- cubic BaTiO3 (space group Pm-3m): WC electron effective mass m* 0.56 mₑ [experiment: BaTiO3 (P4mm): electron mass 6.5 m_e (n-type)]